compound; case; method; remark; lg(r_net / s⁻¹) per site, competing pathways excluded, T = 150 °C; lg(r_net / s⁻¹) per site, competing pathways excluded, T = 250 °C; lg(r_net / s⁻¹) per site, competing pathways excluded, T = 350 °C
bare Cu(111); "reaction [C6H4N3]* + Ru(tmm)(CO)3 → [C6H4N3]Ru(tmm)(CO)2* + CO (Ru(tmm)(CO)3 = tricarbonyl(trimethylenemethane)ruthenium) at a full inhibitor layer of benzotriazole (bound by benzotriazole → C6H4N3* + ½ H2; 4.7 per nm²), less one molecule per cell,, 1.48 nm² cell, gas at 10 Pa"; transition-state theory on optB88-vdW//r2SCAN+rVV10; "not checked against measurements; with estimated vibrations"; -20.1; -16.4; -13.8